DFT results

HfZrCl₈ (hafnium zirconium chloride) (#3); r2SCAN+D3(BJ); density: 3.395 g/cm³; mean distance to the nearest neighbour: 2.380 Å; lattice constant a: 6.195 Å; lattice constant b: 7.333 Å; lattice constant c: 6.301 Å; β of the conventional cell: 109.0 °
TiSb₂P₂ (#38); DFT (PBEsol); density: 5.618 g/cm³; mean distance to the nearest neighbour: 2.522 Å; lattice constant a: 3.312 Å; lattice constant b: 11.21 Å; lattice constant c: 5.628 Å; mean distance from P to its 2 nearest neighbours: 2.464 Å
Hf₂Ag₇Au intermetallic (#38); r2SCAN meta-GGA; density: 11.97 g/cm³; mean distance to the nearest neighbour: 2.860 Å; lattice constant a: 4.959 Å; lattice constant b: 4.958 Å; lattice constant c: 14.77 Å; mean distance from Au to its 10 nearest neighbours: 2.879 Å
Sn₅PbSe₈ (tin lead selenide) (#12); rVV10; density: 6.041 g/cm³; mean distance to the nearest neighbour: 2.896 Å; lattice constant a: 26.37 Å; lattice constant b: 4.147 Å; lattice constant c: 7.245 Å; β of the conventional cell: 96.29 °
Y4SnSiS2 (I-4m2); r2SCAN meta-GGA; density: 4.770 g/cm³; mean distance to the nearest neighbour: 2.862 Å; lattice constant a: 5.831 Å; lattice constant c: 11.60 Å; mean distance from Si to its 6 nearest neighbours: 2.908 Å; mean distance from Sn to its 6 nearest neighbours: 2.944 Å
Ti4CoIr3Ge4 (Pm); r2SCAN meta-GGA; density: 10.43 g/cm³; mean distance to the nearest neighbour: 2.492 Å; lattice constant a: 6.273 Å; lattice constant b: 3.894 Å; lattice constant c: 7.287 Å; β of the conventional cell: 90.17 °
MgCd₅Hg₂Se₈ (magnesium cadmium mercury selenide) (#8); HSE06 hybrid DFT; density: 5.841 g/cm³; mean distance to the nearest neighbour: 2.643 Å; lattice constant a: 28.37 Å; lattice constant b: 4.340 Å; lattice constant c: 7.507 Å; β of the conventional cell: 95.01 °
Sc₁₀CoNi intermetallic (#2); r2SCAN meta-GGA; density: 3.615 g/cm³; mean distance to the nearest neighbour: 2.772 Å; lattice constant a: 5.788 Å; lattice constant b: 6.598 Å; lattice constant c: 7.783 Å; mean distance from Co to its 8 nearest neighbours: 2.717 Å
Ta₂Mn₇FeCd₂ intermetallic (#6); DFT (PBEsol); density: 11.08 g/cm³; mean distance to the nearest neighbour: 2.506 Å; lattice constant a: 4.784 Å; lattice constant b: 4.763 Å; lattice constant c: 6.753 Å; β of the conventional cell: 90.90 °
BaEu₂Cu₆Al₃ intermetallic (#12); DFT (PBEsol); density: 6.196 g/cm³; mean distance to the nearest neighbour: 2.585 Å; lattice constant a: 7.368 Å; lattice constant b: 12.75 Å; lattice constant c: 5.714 Å; β of the conventional cell: 115.6 °
BaSrSI₂ (#1); HSE06+D3; density: 4.183 g/cm³; mean distance to the nearest neighbour: 3.178 Å; lattice constant a: 8.004 Å; lattice constant b: 8.006 Å; lattice constant c: 11.28 Å; mean distance from Sr to its 6 nearest neighbours: 3.182 Å
Hf5ZrFe8In2 (C2/m); r2SCAN meta-GGA; density: 11.45 g/cm³; mean distance to the nearest neighbour: 2.648 Å; lattice constant a: 14.58 Å; lattice constant b: 4.399 Å; lattice constant c: 7.623 Å; β of the conventional cell: 100.0 °